Simulation summary

formula; space group; case; theory; remark; result
rhombohedral CGaHf2; R-3m; +1.5% uniaxial strain along [11-20], other dimensions held; HISS; -; "average DOS within approximately ±0.2 eV of the Fermi level 0.222 states/eV per atom; average vF 6.892 10⁵ m/s; elastic strain energy 3.703 meV atom⁻¹; σ_uniaxial (tensile > 0) 4.791 GPa"
Mg3AlB8; P6/mmm; -; r2SCAN; -; incompressibility 166 GPa
CrB-type NbB; Cmcm; +1.6% biaxial strain in the (001) plane, other dimensions held; r2SCAN; -; "average distance from each atom to its closest neighbor 2.157 Å; shortest B–X distance (X in the first shell) 1.882 Å; maximum first-shell bond length around boron 1.882 Å"
orthorhombic HfSc2Te4; Cmmm; -; PBEsol; -; average volume per atom 26.7 Å3/atom
Rb2NaLiTe2; P-4m2; -; r²SCAN-L; doubtful; hole effective mass mh* harmonically averaged over directions 1.023 mₑ
NaYIn2Cl6; R3; -; r2SCAN; -; "minimum optical phonon frequency ω_min at the Γ point (imaginary modes negative) 27.96 cm⁻¹; mean clamped-ion dielectric constant 3.345; polarization-averaged long-wavelength refractive index 1.829; linear birefringence (e-ray index minus o-ray index) -0.015"
Mg3HfZr2Ir3Al3; Imm2; -; PBEsol; -; incompressibility 152 GPa
rhombohedral AgScSe2; R3m; +3% uniaxial strain along [0001]; LDA; -; calculated min. direct gap 0.944 eV
tetragonal CdPt3; P4/mmm; -; BEEF-vdW; without LO-TO splitting; ω_max(Γ) 165 cm⁻¹
Ag2In; Cmcm; -1.5% biaxial strain in the (001) plane; HSE06; -; calculated Eg 0.00 eV
tetragonal CuGaTe4Zn2; I-42m; -0.8% biaxial strain in the (100) plane; PBEsol; without LO-TO splitting; ω_max(Γ) 203 cm⁻¹
monoclinic ordered Zr0.5Ti0.5Te2; P2/m; -; vdW-DF3-opt1; doubtful; average DOS within approximately ±0.2 eV of the Fermi level 0.356 states/eV per atom